According to HSE06, Ge on Al's site next to a vacancy of Al in wurtzite AlN (space group P63mc) (charge 0, spin 1, about C1 symmetry, nucleus: Al with 4 N at 1.87 to 1.91 Å, 4.6 Å from the atom with the most spin) (remark: the isotropic part lacks core polarization) has a ²⁷Al Fermi contact coupling A_iso of -14.0 MHz and a ²⁷Al dipolar hyperfine coupling b (A_∥ = a_iso + 2b) of 0.52 MHz. According to r2SCAN on HSE06 geometries, a Mo(Al) center in alpha-Al2O3 (charge +2, spin 1/2, about C1 symmetry, nucleus: Al with 6 O at 1.80 to 2.06 Å, 2.89 Å from the atom with the most spin) (remark: the isotropic part lacks core polarization) has a ²⁷Al Fermi contact coupling A_iso of 21.4 MHz and a ²⁷Al dipolar hyperfine coupling b (A_∥ = a_iso + 2b) of 1.27 MHz.